| crystal | symmetry | system | method | remark | result |
|---|---|---|---|---|---|
| LuOCl | P4/nmm, #129 | - | PBE | doubtful | hole mass (harmonic mean over directions) 1.108 m_e |
| NbP | I4_1md, #109 | under uniaxial strain of -1% in the [110] direction | PET-OMAD-S (machine-learned potential) | - | lowest optical phonon at the zone centre (negative if imaginary) 171.1 cm⁻¹ |